Simulation summary

| Crystal | Space group | System | Method | Remark | Result |
|---|---|---|---|---|---|
| Cu₂CdGeSe₂Te₂ | Fmm2 | - | DFT (r2SCAN) | - | longest Te–X distance (X = first-shell neighbor) 2.811 Å |
| CaBi₂O₆ | P3̄1m | +1% equibiaxial strain in (101̄0) | TM | - | electron band mass 0.34 mₑ |
| Ti₄Mo₃ | Cm | +2% equibiaxial strain in (010) | PET-MAD-S 1.6 (machine-learned potential) | - | V/N 16.8 Å^3/atom |
| ZnYGaSe₂Te₂ | C2 | - | DFT (PBEsol) | - | electron band mass 0.53 mₑ |
| Nb3Co3Cu4 | P3m1 | - | DFT (PBEsol) | - | D_calc 8.934 g/cm³; mean distance to the closest neighbouring atom 2.541 Å; cell parameter a 2.649 Å; unit-cell parameter c 21.71 Å; average nearest-neighbor distance at the 12-coordinate Nb site 2.712 Å |
| TiZnPb₂ | P4/mmm | - | DFT (r2SCAN) | without LO-TO splitting | ω_max(Γ) 164 1/cm |
| Nb₆InGa | Pm3̄ | - | DFT (r2SCAN) | - | cell parameter a 5.233 Å; D_calc 8.600 g/cm³; mean distance to the closest neighbouring atom 2.638 Å |
| Ta₃W₃Ru₂ | Immm | - | DFT (PBEsol) | - | D(E) averaged from about 0.2 eV below to about 0.2 eV above E_F 1.002 states/eV per atom; Voigt–Reuss–Hill shear modulus 90.88 GPa; E_VRH 245.6 GPa; Voigt-Reuss-Hill Poisson ratio ν_VRH 0.351; longitudinal wave velocity of the polycrystalline aggregate 4.824 km/s; S-wave velocity of the polycrystalline material 2.311 km/s |
| Sn₄Si₇C | P3m1 | - | PET-MAD-S 1.6 (machine-learned potential) | - | formation energy 0.45 eV per atom |
| PuRu₃C | Pm3̄m | - | DFT (PBEsol) | - | D(E) averaged from about 0.2 eV below to about 0.2 eV above E_F 2.021 states/eV per atom; spin polarisation of the electronic states near the Fermi level 78.78 %; maximum local spin moment 4.249 μ_B |
| GaAlNBi | Pmn21 | +3.6% biaxial strain in the (010) plane, other dimensions held | r2SCAN+D3(BJ) | - | theoretical E_gap 0.00 eV |
| Al2PSb | P3m1 | on the lattice of Ga2PSb | HSE12s | - | theoretical E_gap 0.89 eV |